Calculated properties

[mBEEF] monoclinic SnIn₇Cu₄Ni₂ (Pm) (remark: doubtful: it includes the strain energy of another functional's geometry): formation energy = -0.05 eV/atom
[r2SCAN+rVV10] hexagonal Re₂PtSe₂Te₄ (P6̄m2): formation energy = 0.13 eV/atom
[GAM] hexagonal GaAl₅Ag₁₂ (P6̄2m): formation energy = 0.02 eV/atom
[r2SCAN] orthorhombic SiGe₁₁ (C222): formation energy = 0.00 eV/atom